[r2SCAN+rVV10] slab of Pca2_1 ZrO2(001) in contact on both sides with the Si face of short-circuited WSi2(001) electrodes, 8 cation planes thick, tetragonal WSi2 strained to fit the film, abrupt single-domain model, polarization counted from cubic fluorite, polarized from bottom to top, with one O moved from the film's outermost layer into the electrode at the top interface, one per 53 Å², neutral cell (remark: not checked against measurements): electrons transferred from defect to bottom-electrode atoms (Bader) = 0.15, electron donation from the defect to the top electrode (TE) atoms by Bader partitioning = -1.16, Bader charge of the displaced O = -1.59 e, depth of the relocated O measured from the electrode's first metal plane into the electrode = 2.11 Å
[r2SCAN+rVV10] otherwise clean 1 ML Ge/Si(001)-(2×1), reaction GeCl3* → GeCl2* + Cl* (decomposition of an adsorbed fragment; the group's Cl moves to a surface Ge atom that is two bonds from its site, and its Ge atom bonds to a surface Ge atom that is two bonds from its site) at the two atoms of one dimer (Ge-GeCl3 and Ge-Cl), A = 2.36 nm² per surface cell (remark: a state with two lone dangling bonds may have a lower, spin-polarized form): r(Cl-Ge), bond formed, in the product geometry = 2.18 Å, d(Ge-Ge) of the new bond, product = 2.55 Å
[HSE06-D3(BJ)//r2SCAN+rVV10] fluorinated β-Ga2O3(010), with 11.6 F per nm², reaction Ga(CF3COO)2* + F* → Ga vacancy + GaF(CF3COO)2(g) at a top Ga atom (originally bonded to 3 F and 2 O), 1.37 nm² cell (remark: not checked against measurements; the surface is metastable, as it has a lower form): energy required for desorption of the etch product = 5.34 eV
[r2SCAN+rVV10] clean (100) facet of the cubic polymorph of TaN (distorted structure), O atom (bonded to C and Si, and to Ta of the surface; O-C 1.44 Å, O-Si 1.70 Å, O-surface Ta 2.23 Å) of intact adsorbed Si(OEt)4, adsorbate coverage of 0.65 per nm² (remark: the thin slab distorts; the surface is metastable, as it has a lower form): height z (z = 0 at the top heavy atom of the adsorbate-free surface) = 1.6 Å
[HSE06] Ge on Si's site near the interface of SiO2 on Si0.75Ge0.25(110) strained to Si, distance to interface 1 = 2.0 Å, in a-SiO2, O coordination number 4 (remark: one site in one model; shallow levels aren't counted): sole stable charge state within the Si0.75Ge0.25 band gap = 0.00 e
[r2SCAN+rVV10] amorphous InGaZnO4 slab bearing 6.9 OH per square nanometer of surface, band of the rock of SiH2 bonded to N and O (one mode per cell) at the reacting site before the step O-H* + O-SiH2(NEt2)* → (O)2SiH2* + HNEt2 (earlier: SiH2(NEt2)2 binds at O-H and loses NEt2 as HNEt2), in-plane cell area of 1.2 nm² (remark: such values missed their lab check in r2SCAN+rVV10; one small patch, and a learned potential made the glass): wave number (harmonic) = 709 1/cm
[HSE06] substitutional zinc (Zn_Si) near the interface in an amorphous SiO2-on-InGaZnO4 stack, both layers amorphous, distance to interface 1 = 1.0 Å, in a-SiO2, O coordination number 4 (remark: one site in one model; includes a wider rearrangement of the stack; involves a charge at which the stack's own anions bond to each other; not converged with the cell's size; this method missed its lab check; includes rebonding): offset ΔQ of the potential energy minima in the configuration coordinate diagram, +2/+1 = 11.5 amu^½ Å
[r2SCAN+rVV10] Y-doped tetragonal (P42/nmc) HfO2 with Y on 6.25% of cation sites and compensating vacancies on 1.56% of O sites, lattice-matched to the polar phase's (111) plane under -2% biaxial strain, own minimum-energy orientation, cation disorder from a single Hf30Y2O63 SQS (remark: the tetragonal cell is distorted, and is tetragonal only on average): in-plane film stress, averaged over the two in-plane directions (tensile > 0) = -1.2 GPa
[HSE06] monoclinic ZrO2 in P21/c, Cl on O's site next to interstitial H, charge +1, spin 1/2, on the O site with 3 Zr at a mean 2.09 Å, about C1 symmetry, nucleus: Zr with 7 O at 2.05 to 2.29 Å, 3.17 Å from the atom with the most spin (remark: hardly checked against measurements for such a metal; this charge is never the stable one; much of the isotropic part may be the PAW potential's error; the isotropic part is numerically unsure by about 3 MHz; the orbital term is left out, and may be large; the isotropic part lacks core polarization): zirconium-91 principal hyperfine coupling (smallest in magnitude) = 13.2 MHz, ⁹¹Zr principal hyperfine coupling constant of intermediate magnitude = 24.7 MHz, ⁹¹Zr principal hyperfine coupling constant of largest magnitude = 30.8 MHz
[r2SCAN] monoclinic HfO2 in P21/c, Lu on Hf's site next to S on O's site, charge +1, on the O site with 3 Hf at 2.04 to 2.14 Å: net Bader charge of one hafnium atom located 4.0 Å from the centre of the defect = 2.66 e, net Bader charge of one oxygen atom located 4.2 Å from the centre of the defect = -1.33 e, net Bader charge of one oxygen atom located 4.6 Å from the centre of the defect = -1.35 e, net Bader charge of one oxygen atom located 4.7 Å from the centre of the defect = -1.34 e, net Bader charge of one oxygen atom located 5.5 Å from the centre of the defect = -1.35 e
[harmonic transition-state theory on RPBE//rev-vdW-DF2] cyclo[C(O)CCH2CHCHCHCHCH]* → cyclo[C(O)CCH2CHCHCCHCH]* + H* on Rh(100): base-10 logarithm of the forward reaction rate constant in s⁻¹ at 200 °C = 8.1, base-10 logarithm of the forward reaction rate constant in s⁻¹ at 300 °C = 9.0, base-10 logarithm of the forward reaction rate constant in s⁻¹ at 400 °C = 9.6, log10 of the reverse rate coefficient in s⁻¹ per surface site at 300 °C, for unit coverages of the reacting species = 6.9
[r2SCAN on HSE06 geometries] rutile tin dioxide, Ga dopant on a Sn site neighboring a Ga dopant on a Sn site, charge -1, spin 1/2, about Cs symmetry, nucleus: Sn with 6 O at 2.05 to 2.10 Å, 3.64 Å from the atom with the most spin (remark: the isotropic part lacks core polarization): a_iso(¹¹⁹Sn) = 19.4 MHz, ¹¹⁹Sn dipolar hyperfine coupling T (A∥ = a_iso + 2T) = -0.46 MHz
[r2SCAN+rVV10] β-Si3N4(0001) with 6.0 NH2/nm² and 6.0 NH/nm², band of the free N-H stretch of hydrogen-bonded NH2 bonded to Hf and Si (the lower in wavenumber of 2 such; one mode per cell) at the reacting site before the step N-H* + N-Hf(NH2)3* → (N)2Hf(NH2)2* + NH3 (earlier: HfCl4 binds at N-H and loses Cl as HCl, then NH3 replaces the grafted group's Cl with NH2, releasing HCl (three times)), in-plane cell area of 1.5 nm² (remark: such values missed their lab check in r2SCAN+rVV10; rough for a hydrogen-bonded group): band position with Morse anharmonic correction = 3318 1/cm
[HISS] O-vacancy center near the dielectric/semiconductor interface of HfO2/SiO2/s-Si0.75Ge0.25(001) (strained to Si), 2.6 Å into the amorphous SiO2 from interface 1, the upper (001) face of Si0.75Ge0.25 against SiO2, total charge 0, reaction: among the atoms of Si-Si + HF, a step that breaks F-H and forms Hf-O, O-Hf, Si-H and Si-F (remark: one path at one site in one model; not checked against measurements): final-state energy relative to the isolated neutral site and gas-phase HF = -3.62 eV
[HSE06] O2 interstitial in amorphous In-Zn oxide with a cation ratio of In:Zn = 1:3, mean across sites adjacent to voids (remark: a learned potential made the glass; not checked against measurements, and a related check on crystals missed): correlation energy U = 0.51 eV
[r2SCAN on r2SCAN+rVV10 geometries] OH-terminated α-Al2O3(0001) with terminal and bridging OH densities of 5.1 and 5.1 nm⁻², respectively, surface O atom (bonded to H and Al, and to Hf of the adsorbate; level with the adsorbate-free surface's top heavy atom; one of 2 alike) beside intact adsorbed HfCl4, adsorbate coverage of 0.73 per nm² (remark: a bond of the surface opens): ground-state QTAIM charge of O = -1.44 e, final-state partial charge on O from Bader analysis, including the charge of the core hole = -0.88 e, range (max − min) of O 1s shifts over like atoms in the initial-state approximation = 0.05 eV